First-principles data

Zr6C (P-31m) / HSE06 / incompressibility: 107 GPa
Bi2Ba5OTe (P4/mmm) / MACE-MPA-0 (machine-learned potential) / incompressibility: 30 GPa
ordered ZnS0.5Te0.5 (I-42d) / LDA / incompressibility: 68 GPa
BaBiAsO6 (P312) / PBEsol / incompressibility: 91 GPa
RbPb2F5 (I4/mmm) / r2SCAN+rVV10 / incompressibility: 38 GPa
Ti3Si (Pm-3n) / PBEsol / incompressibility: 141 GPa
VZrHf2N4 (Pmmm), on the lattice of Hf2ZrTiN4 / HSE06 / incompressibility: 273 GPa
Ba2C2Br (C2/c) / SevenNet-0 (machine-learned potential) (remark: doubtful: it relaxed to a cell whose proportions differ from the given one's by over 8%) / incompressibility: 36 GPa
AlIn2PAs2 (P3m1) / PET-OMat-S+D3(BJ) (machine-learned potential) / incompressibility: 63 GPa
In2V3HfC2 (P3m1) / PET-OMAD-S (machine-learned potential) / incompressibility: 138 GPa
VHfTi2N4 (R3m) / PET-OMat-S (machine-learned potential) / incompressibility: 250 GPa
Ga4AlAs5 (I-4) / LDA / incompressibility: 74 GPa